SrLaPd2 in P4/mmm / GAM / theoretical bandgap energy: 0.0 eV
YPtGe3 in I4mm / hybrid DFT (HSE06) / theoretical bandgap energy: 0.0 eV
PtRu3 in Pm-3m, on the lattice of PtCu3 / mBEEF / theoretical bandgap energy: 0.0 eV
ordered Cd0.5Hg0.5S in Pmn21, same cell size and shape as CdHgSe2 / r²SCAN+D3(BJ) / theoretical bandgap energy: 0.4 eV
Cu2GaAlS4 in I-42m / N12-SX / theoretical bandgap energy: 2.3 eV
KClF2 in R-3m / DFT (r2SCAN) / theoretical bandgap energy: 3.7 eV
In4NP2As in P-4m2 / DFT-PBEsol / theoretical bandgap energy: 0.0 eV
Sn2TiTe6 in P-3m1 / r²SCAN+rVV10+SOC / theoretical bandgap energy: 0.0 eV
PbBrI in P21/m / hybrid DFT (HSE06) / theoretical bandgap energy: 3.2 eV
Cs2KMoBrF5 in I4mm, -1.5% biaxial strain parallel to (001) / hybrid DFT (HSE06) / theoretical bandgap energy: 3.8 eV
AgGeSb in F-43m / optB88-vdW / theoretical bandgap energy: 0.0 eV
Sn4TiS4Se6 in P3m1 / CAM-B3LYP / theoretical bandgap energy: 3.6 eV
Pb2Hg4Se3S3 in P1, +3% biaxial strain parallel to (001) / GW (G0W0 from HSE06) / theoretical bandgap energy: 2.3 eV
Ca3Zn2Ga in P4/mmm, -0.5% biaxial strain parallel to (100) / DFT-PBEsol / theoretical bandgap energy: 0.0 eV
VAgGa2 in P4/mmm / rMS-RPBEl / theoretical bandgap energy: 0.0 eV
BaSrMg4Ag6 in P6/mmm, +1.5% biaxial strain parallel to (10-10) / DFT (r2SCAN) / theoretical bandgap energy: 0.0 eV
BaSe2S in P-421m, uniaxial ε_[100] = -3%, ε⊥ = 0 / mBEEF / theoretical bandgap energy: 1.6 eV
Li2Ga2Se3Te in C2, (010) in-plane biaxial strain of +2%, no out-of-plane cell relaxation / DD-r²SCANH+SOC / theoretical bandgap energy: 3.2 eV
H2Pb2Se2BrCl in Cm / MVS / theoretical bandgap energy: 2.4 eV
ScAlO3 in R-3, same cell size and shape as GaAlO3 / DFT (r2SCAN) / theoretical bandgap energy: 5.3 eV
NbPt2 in Immm / hybrid DFT (HSE06) / theoretical bandgap energy: 0.0 eV
Cd3In3P3Se2S in Cm / GLLB-SC / theoretical bandgap energy: 1.4 eV
CdI2-type SiS2, -0.5% [11-20] uniaxial strain / vdW-DF3-opt2 / theoretical bandgap energy: 1.3 eV
MgCd3SeTe3 in Pmm2, +1% [010] uniaxial strain / SCAN / theoretical bandgap energy: 1.2 eV
La4Al2O in I4/mmm, same cell size and shape as La4Ga2O / DFT-PBEsol / theoretical bandgap energy: 0.0 eV
Ca5AsP7 in Cm / evGW0@r²SCAN / theoretical bandgap energy: 2.1 eV
cubic spinel Ge3N4, pressurized to 2.5 GPa / B1WC / theoretical bandgap energy: 3.4 eV
zinc-blende MgTe / HISS / theoretical bandgap energy: 3.7 eV; vs expt.: band gap = 3.4 eV (zincblende, direct, low temperature)
Zn2In in Pmmn / DFT (LDA) / theoretical bandgap energy: 0.0 eV
HfSSe in P3m1, pressurized to 4 GPa / HSE06+D3(BJ) / theoretical bandgap energy: 0.6 eV
Hf2AlSi2 in Immm, -0.8% biaxial strain in the (010) plane / HSE03 / theoretical bandgap energy: 0.0 eV
Mg2PtO4 in Imma / DFT-PBEsol / theoretical bandgap energy: 1.1 eV